- La2RhAu [No. 11]: r2SCAN, with independent particles thin-film extinction coefficient (k) at λ = 365 nm 2.82, film refractive index at 365 nm 2.17
- PaVO5 [Pbcm]: r2SCAN+rVV10 with the gap of HSE06, with independent particles thin-film extinction coefficient (k) at λ = 365 nm 0.20, film refractive index at 365 nm 2.80
- ZrNi4Ge2 [No. 136]: r2SCAN, with independent particles thin-film extinction coefficient (k) at λ = 365 nm 2.13, film refractive index at 365 nm 2.25
- Bi5Cu4S10 [No. 12]: r2SCAN, with independent particles thin-film extinction coefficient (k) at λ = 365 nm 2.17, film refractive index at 365 nm 3.26